Simulation summary

TiFeGa [P-62m] by r²SCAN → calculated E_gap 0.00 eV
Al₆Au₈Pd [R3̄, no. 148] by r²SCAN → calculated E_gap 0.00 eV
CdNa₂OTe [P4/mmm, no. 123] by HSE → calculated E_gap 0.53 eV
VOF₂ [P1, no. 1] by HSE → calculated E_gap 3.06 eV
Al₃Sr [P6₃/mmc, no. 194] by r²SCAN → calculated E_gap 0.00 eV
VSc₃C₄ [Immm, no. 71] by r²SCAN → calculated E_gap 0.00 eV
Cs₃Ge₂I₄Br₃ [Immm, no. 71] by r²SCAN+rVV10 → calculated E_gap 0.92 eV
AuAgBa₂As₂ [P6̄m2, no. 187] by HSE → calculated E_gap 0.00 eV
Co3(PO4)2·8H2O [C2/m] by HSE → calculated E_gap 4.24 eV
LiBC₂O₄F₂ [Cmcm, no. 63] by HSE → calculated E_gap 5.59 eV
Co₂Mg₃La₃ [C2/m, no. 12] by r²SCAN → calculated E_gap 0.00 eV
GaGdF₆ [R3̄, no. 148] by HSE → calculated E_gap 8.95 eV